DFT results

Q: What does PBEsol on HSE06 geometries give for a Ga vacancy paired with Te on the As site (V$_{Ga}$–Te$_{As}$) in zinc-blende GaAs (charge -1, spin 1/2, about Cs symmetry, nucleus: As with 3 Ga at 2.45 Å, with the most spin) (remark: sensitive to the k-mesh; the isotropic part lacks core polarization; in a test radical the isotropic part was over 25% off the all-electron value)?
A: The isotropic ⁷⁵As hyperfine coupling a is 245 MHz and the axial ⁷⁵As hyperfine coupling b (A∥ = a + 2b) is 98.9 MHz.